According to r²SCAN+rVV10, a free-standing (001) slab of monoclinic (P21/c) ZrO₂ with 6 cation layers (clean surface, 2×1 supercell) (remark: not checked against measurements; the k-mesh can miss a band edge) has a VBM depth below the mean vacuum level of the two faces of 8.11 eV, an E_ea averaged over the two sides of 3.84 eV and a calculated bandgap (counting any surface states) of 4.27 eV.
At the HSE06 on r²SCAN+rVV10 geometries level, a free-standing (100) slab of antipolar orthorhombic (Pbca) HfO₂ with 6 cation layers (hkl in the 10.0 × 5.2 × 5.0 Å cell setting, 1 H₂O/26 Å² adsorbed on each face) (remark: not checked against measurements; sensitive to the arrangement of H; the k-mesh can miss a band edge) shows a VBM depth below the mean vacuum level of the two faces of 7.61 eV, an E_ea averaged over the two sides of 1.69 eV and a calculated bandgap (counting any surface states) of 5.92 eV.
At the one-shot HSE06 on r²SCAN+rVV10 orbitals and geometries level, a free-standing (011) film of 8 cation layers cut from polar orthorhombic (Pca21) Hf0.5Zr0.5O2 (polar axis c, Hf and Zr in alternate planes, in-plane lattice relaxed, with areas as cut, with 1 × (OH⁻ added on the positive face and H⁺ added on the negative face) per 37 Å² cell) (remark: this method missed its lab check; sensitive to the arrangement of H; the k-mesh can miss a band edge) shows an E_vac − E_VBM(bulk) at the positive polar surface of 8.06 eV and an ionisation energy from the bulk band edge (polarisation's negative face) of 7.06 eV.